Calculated properties

PBEsol predicts that SbTe5 (space group P2/m, #10) (+3% (001) biaxial strain, out-of-plane dimension fixed) has an average DOS within approximately ±0.2 eV of the Fermi level of 0.494 states/eV per atom, an E_strained − E_unstrained of 14.18 meV per atom and an average in-plane normal stress (+ tensile, − compressive) of 2.270 GPa.

LDA predicts that Ti4Si3Ge (space group Cm, #8) has an average DOS within approximately ±0.4 eV of the Fermi level of 0.446 states/eV per atom and a mixing energy relative to TiSi and TiGe in the Cmcm structure of 6.448 meV per atom.

PBEsol predicts that Ti4RhAg (space group P4/mmm, #123) has a bulk modulus of 146 GPa.

vdW-DF3-opt2 gives MgHgSn2As4 (space group I-4, #82) a formation energy per atom of -0.13 eV atom⁻¹.

evGW0@r2SCAN gives scandium tantalate (ScTaO4) (space group P21/c, #14) a computed direct gap E_g,dir of 4.471 eV.

PET-MAD-S 1.6 (machine-learned potential) predicts that Cs2Mg2PAs (space group P4mm) (remark: without LO-TO splitting) has a highest phonon wavenumber at q = 0 (without LO–TO splitting) of 306 cm-1.

PBEsol gives RaHfO3 (space group Pm-3m, #221) (remark: doubtful: two programs disagree under PBEsol) an ε_s of 38.5.

PBEsol predicts that KAsF6 (space group R-3) has a G_Hill of 2.96 GPa, an isotropic Young's modulus in the Voigt–Reuss–Hill (VRH) scheme of 6.80 GPa, a c11 of 7.06 GPa, a c12 of -1.16 GPa and a c13 of 2.19 GPa.

r2SCAN predicts that LaMn2Si2 (space group I4/mmm) has a theoretical density of 5.810 g/cm3.

r2SCAN+D3(BJ) gives Sb6S3Se2Te4 (space group Cm) (at 1.5 GPa) a computed electronic band gap of 0.27 eV.

r2SCAN gives ScInSSe (space group R3m) (remark: without LO-TO splitting) a highest phonon wavenumber at q = 0 (without LO–TO splitting) of 298 cm-1.

r2SCAN predicts that SnSi3 (space group P-6m2) has a V/N of 23.5 Å³ per atom.

r2SCAN-L gives NbCo2Ni (space group P4/mmm, #123) a net magnetic moment μ of 0.21 μB/atom.

PBEsol gives Cd4SnSiO8 (space group P2/m, #10) a bulk modulus of 159 GPa.

rSCAN gives CdAl2SiN4 (space group I-42m, #121) (at a pressure of 10 GPa) a computed electronic band gap of 3.22 eV.

PET-OMAD-S (machine-learned potential) gives fluorite-type PtSn2 (space group Fm-3m, #225) (biaxially strained by -1% in the (111) plane) an E_strained − E_unstrained of 0.877 meV per atom and an average in-plane normal stress (+ tensile, − compressive) of -0.606 GPa.

PBEsol gives CdZn3Te2S2 (space group Amm2, #38) a bulk modulus of 58 GPa.

GW (G0W0 from HSE06) gives Mg2GeO4 (space group Fd-3m) (+3% uniaxial strain along [001], other dimensions held) a computed electronic band gap of 6.40 eV. Experiment gives Mg2GeO4 (spinel, Fd-3m) an optical gap of 5.1 eV (film, spectroscopic ellipsometry).

r2SCAN+D3(BJ) gives BiSbAs2 (space group R3m, #160) (-0.5% [1-100] uniaxial strain) a V/N of 28.0 Å³ per atom.

PBEsol predicts that In2Ga2AlP5 (space group Imm2) has a formation energy per atom of -0.35 eV atom⁻¹.

PBEsol predicts that W3Ge2Si4 (space group C222) has a V/N of 13.8 Å³ per atom.

AM05 predicts that ZrRuIr6 (space group P4/mmm) has an average DOS within approximately ±0.2 eV of the Fermi level of 0.789 states/eV per atom.

Stillinger-Weber (force field) gives Zn5S2SeTe2 (space group R3m, #160) a G_Hill of 35.39 GPa, an isotropic Young's modulus in the Voigt–Reuss–Hill (VRH) scheme of 94.49 GPa, a c11 of 169.2 GPa, a c12 of 84.65 GPa, a c13 of 61.44 GPa and a c33 of 123.9 GPa.

SevenNet-0+D3(BJ) (machine-learned potential) gives PbCd3Se4 (space group I-42m) a c44 of 8.24 GPa, a polycrystalline Poisson's ratio ν (Hill average) of 0.414, a polycrystalline longitudinal elastic wave velocity v_l of 2.785 km/s, a polycrystalline transverse sound velocity of 1.068 km/s and a Θ_D (elastic) of 114.7 K.

PBEsol predicts that Rb2ThAu2Se4 (space group C2/m, #12) has a V/N of 27.7 Å³ per atom.

PBEsol gives Ba3GeS3O2 (space group Cmm2, #35) a highest Γ-point phonon frequency of the simulation cell of 653.8 cm-1.

MN15-L gives α-boron (space group R-3m, #166) (at a pressure of 7.5 GPa) a computed direct gap E_g,dir of 1.801 eV. Experimentally, B (amorphous) has a smallest direct gap of 1.38 eV (film, from spectral dependence of imaginary permittivity, optical constants).

r2SCAN predicts that Cr3Si-type Mo3Sn (-3% (001) biaxial strain, out-of-plane dimension fixed) (remark: without LO-TO splitting) has a highest phonon wavenumber at q = 0 (without LO–TO splitting) of 282 cm-1.

optB88-vdW predicts that Nb2Sn (space group Cmmm, #65) has a formation energy per atom of 0.10 eV atom⁻¹.

revTPSS gives Ca2PdAu (space group Fm-3m, #225) a formation energy per atom of -0.61 eV atom⁻¹.

r2SCAN gives Co2Zn2Ge (space group P-3m1) (-0.8% uniaxial strain along [11-20]) a unit cell dimension a of 3.940 Å, a c-axis lattice parameter of 4.950 Å, a theoretical density of 8.065 g/cm3, a mean distance to the closest neighbouring atom of 2.393 Å, a shortest Co nearest-neighbour distance of 2.340 Å and a first-shell Co bond distance (max.) of 2.608 Å.

PBEsol+D3(BJ) gives In3Ga2P3As2 (space group Imm2, #44) a computed electronic band gap of 0.50 eV.